Simulation summary

Formula & System & Functional & Remark & Result \\
\hline
diamond cubic Si & Mg diffusing interstitially, path: the lowest for long-range travel, charge +2 & HSE06 & - & migration barrier 1.08 eV \\
reactant complex (RC) of the oxidative addition Ru(CH$_2$CHCHCH$_2$)(CO)$_2$(g) + HCl(g) → RuH(CH$_2$CHCHCH$_2$)Cl(CO)$_2$(g) & singlet spin state & ωB97X-D3(BJ) & - & entropy at 298 K and 1 bar relative to the separated reactants -130.7 J/(mol K); total Hirshfeld charge on the first reactant's atoms -0.17 e \\
amorphous In-Ga-Zn oxide (In:Ga:Zn = 1:3:6) & Zn atom (bonded to 4 O; 2.55 Å from the defect) at interstitial H (charge -1; as H on metal; nearest metals Ga at 1.6 Å, Zn at 1.9 Å, Zn at 2.6 Å, Ga at 2.7 Å and Ga at 3.1 Å) & r2SCAN & not checked against measurements; a learned potential made the glass; usually not the lowest form at this charge; without the cell's charged background, about 0.2 eV higher per unit of positive charge; with the core hole its sign may differ & initial-state Zn 1s binding-energy shift (relative to its element's mean in the defect-free film) -0.13 eV; initial-state Zn 1s binding-energy shift (relative to the same atom without the defect) 0.09 eV \\
amorphous SiO2 with 4.1 OH per nm² & surface Si atom (bonded to 3 O, and to S of the adsorbate; 1.7 Å below the adsorbate-free surface's top heavy atom) beside the adsorbed product of the step OH* + EtSH → SEt* + H2O, coverage 0.69 per nm² & r2SCAN on r2SCAN+rVV10 geometries & one small patch, and a learned potential made the glass; the surface is metastable, as it has a lower form; the product may have lower forms & Bader charge of Si (ground state) 3.10 e; Bader charge of Si (with the core hole, counting its charge) 2.86 e \\
amorphous phase of InGaZnO$_4$ (270 K/ps quench) & Ga atom (bonded to 4 O; 3.87 Å from the defect) at an O vacancy holding one H (charge -1; as H on metal; the missing O was bonded to 1 In, 1 Ga and 2 Zn; nearest metals Ga at 1.9 Å, In at 2.2 Å, Zn at 2.2 Å, Zn at 2.7 Å and Zn at 3.6 Å) & r2SCAN & not checked against measurements; a learned potential made the glass; it may ionize in a larger cell; metals trap two of the electrons, and in HSE06 such forms are almost never as stable as charge +1; without the cell's charged background, about 0.2 eV higher per unit of positive charge; with the core hole its sign may differ & initial-state Ga 1s binding-energy shift (relative to its element's mean in the defect-free film) -0.21 eV; initial-state Ga 1s binding-energy shift (relative to the same atom without the defect) -0.19 eV \\
ferroelectric LiNbO$_3$ & substitutional Ce impurity at the Li site & HSE06 & less sure for a partly filled d or f shell; the host's gap is unsure; not checked against measurements & transition level above valence band (+3/+2) 2.95 eV; transition level below conduction band (+3/+2) 2.28 eV; transition level above valence band (+2/+1) 4.44 eV; transition level below conduction band (+2/+1) 0.79 eV \\
beta-N$_4$Si$_3$ & defect pair of the N vacancy and the H interstitial, charge +1, spin 1/2, on the N site with 3 Si at a mean 1.73 Å, about Cs symmetry, nucleus: Si with 3 N at 1.71 to 1.73 Å, with the most spin & HSE06 & this charge is never the stable one & net spin on the atom (in its Voronoi cell) 0.211 electrons; net s spin on the atom (in its PAW sphere) 0.036 electrons; net p spin on the atom (in its PAW sphere) 0.071 electrons; net d spin on the atom (in its PAW sphere) 0.012 electrons \\
reaction Al(N(CH3)2)(Cp)* → Al(N(CH3)2)* + (Cp)* on Al-terminated θ-CuAl2(001) & - & harmonic transition-state theory on r2SCAN+rVV10//rev-vdW-DF2 & the same calculation in rev-vdW-DF2 missed its lab check on barriers & log10 of the forward rate constant in s⁻¹ (200 °C) 5.9; log10 of the forward rate constant in s⁻¹ (300 °C) 7.0; log10 of the forward rate constant in s⁻¹ (400 °C) 7.8; log10 of the backward rate constant in s⁻¹ (300 °C, per site at unit coverages) 8.9 \\
the first transition state in the aqueous cleavage of the Zr-O bond of Zr(OH)3-OZr(OH)3 (a cluster model of ZrO2) by two HF & 3 further explicit waters, etchant at 1 mol/L, its parts already together, a path on which the metal first binds the new group; at this point: Zr-F forms and H transfer & ωB97M-V/SMD//B3LYP-D4 & - & Zr-O Wiberg bond order (bond to the leaving group) 0.65; intrinsic atomic orbital charge on the central Zr 1.78 e; intrinsic atomic orbital charge on the leaving O -0.83 e; Zr-F Wiberg bond order (forming bond) 0.10 \\
clean W(110) & reaction Ru(tmm)(CO)3 → Ru(tmm)(CO)3* (between the inhibitors; Ru(tmm)(CO)3 = tricarbonyl(trimethylenemethane)ruthenium) at a full inhibitor layer of butanal (bound by butanal → C4H7O* + ½ H2; 4.0 per nm²), less one molecule per cell,, lateral cell area: 1.48 nm² & rev-vdW-DF2//r2SCAN+rVV10 & not checked against measurements; the inhibitors move aside, over an unknown barrier & reaction energy (from the separated reactants to the adsorbed products) -1.94 eV \\
the aqueous cleavage of the Si-C bond of Si(OSiH3)(OH)2-CH3 (a cluster model of a low-k organosilicate) by HF & 3 further explicit waters, etchant at 1 mol/L, an alternative to the lowest path found, associative path & DLPNO-CCSD(T)/CBS//B3LYP-D4 plus ωB97M-V/SMD solvation & this method missed its lab check & Gibbs energy barrier at 25 °C (largest rise from the reactants or any minimum reached first) 175.5 kJ/mol \\
gaseous In(OAc)3⁺ & doublet, rearranged, cation of: tris(acetato)indium & ωB97X-D3(BJ) & - & shortest In-O distance 2.120 Å \\